Simulation summary

[vdW-DF-C09] Y₆SbP₂Se₃ [P1̄], As_P, 1 out of 6: near-Fermi-level density of states (DOS, window half-width ≈ 0.4 eV) = 0.330 states/eV per atom
[r2SCAN meta-GGA] PbMn₂O₆ [P3̄1m], Al_Mn, 1 out of 6 (remark: not the ground state): near-Fermi-level density of states (DOS, window half-width ≈ 0.4 eV) = 0.275 states/eV per atom, spin polarisation of the electronic states near the Fermi level = 91.30 %, total spin moment m_s of the cell = 14 Bohr magnetons, maximum local spin moment = 2.732 Bohr magnetons
[HSE06 hybrid DFT] NiAgCu₂Al₆ [P3m1], Fe_Ni, 1 out of 4: near-Fermi-level density of states (DOS, window half-width ≈ 0.4 eV) = 0.180 states/eV per atom
[r2SCAN meta-GGA] Ca₂Pt₇GaP₃ [F222], S_P (4-fold site), 1 out of 12: near-Fermi-level density of states (DOS, window half-width ≈ 0.4 eV) = 0.300 states/eV per atom